the aqueous cleavage of the Si-N bond of SiF3-N(SiH3)2 (a cluster model of silicon nitride) by water (helped by H2SO4), 3 further explicit waters, etchant at 1 mol/L, its parts already together, associative path / PBE0-D3(BJ)/SMD//B3LYP-D4 (remark: this method missed its lab check; the change with temperature is unreliable; ωB97M-V's Si-N barriers are far below those from measured etch rates) / log10 of the Eyring rate per bond in s⁻¹ (80 °C, 1 mol/L of preassociated etchant): 3.2 / log10 of the Eyring rate per bond in s⁻¹ (160 °C, 1 mol/L of preassociated etchant): 3.2
intermediate in the aqueous oxidation of the Ge-Ge bond of Ge(GeH3)(OH)2-GeH3 (a cluster model of germanium) by HOCl, 3 further explicit waters, etchant at 1 mol/L, multistep oxidation; at this point: adduct / ωB97M-V/SMD//B3LYP-D4 / Ge-Ge Wiberg bond order (bond to the leaving group): 0.93 / intrinsic atomic orbital charge on the central Ge: 0.88 e / intrinsic atomic orbital charge on the leaving Ge: 0.30 e
HfO2 (Pca21), Cu migration by the interstitial mechanism, path: the lowest for long-range travel along one line, charge +2 / HSE06 (remark: not checked against measurements) / migration barrier: 2.06 eV / migration volume (positive if pressure raises the barrier): 2.2 Å³
gas-phase dissociative ionization e⁻ + TaCl5(thf) → TaCl5 + THF⁺ + 2 e⁻, thf: tetrahydrofuran / ωB97M-V//ωB97X-D3(BJ) (remark: not checked against measurements) / thermochemical threshold energy at 0 K: 10.38 eV
the reaction Al(CH3CH(CH2)CH3)2(N(CH3)2)* → Al(CH3CH(CH2)CH3)(N(CH3)2)* + CH3CH(CH2)CH3* on Al-terminated Al3Ta(110) / rev-vdW-DF2 (remark: this method puts whole depositions too far uphill) / reaction energy (each species adsorbed separately): -0.09 eV
β-Si3N4 (P63/m), Mg on Si's site next to a vacancy of N, in its lowest form at each charge / HSE06 (remark: the supercell may bias an open shell's anisotropy; not checked against measurements) / slope of the formation energy with tensile biaxial strain in the (001) plane (charge -2, Fermi level at the valence band top): -163 meV/% / slope of the formation energy with tensile strain under uniaxial stress along [100] (charge -2, Fermi level at the valence band top, minimum over orientations): -129 meV/% / slope of the formation energy with tensile strain under uniaxial stress along [100] (charge -2, Fermi level at the valence band top, maximum over orientations): 12 meV/%
wurtzite Ga0.75Sc0.25N with 8.33% Lu on the cation sublattice, stress-free, one quasi-random Ga32Sc12Lu4N48 cell / r2SCAN+rVV10 / mean Born effective charge of Ga (perpendicular to c): 2.71 e / mean Born effective charge of Ga (along c): 2.80 e / mean Born effective charge of Lu (perpendicular to c): 2.84 e / mean Born effective charge of Lu (along c): 3.20 e / mean Born effective charge of Sc (perpendicular to c): 3.04 e / mean Born effective charge of Sc (along c): 3.34 e
low quartz (O2Si), Cu at an interstitial site neighboring substitutional Al on the Si site (Cu_i–Al_Si), charge +1, spin 1/2, about C1 symmetry, nucleus: Cu with 3 O at 1.86 to 1.99 Å, part of the defect and with the most spin / PBEsol on HSE06 geometries (remark: transition-metal guests' couplings missed their lab check; the orbital term is left out, and may be large) / axial ⁶³Cu hyperfine coupling b (A∥ = a + 2b): -209 MHz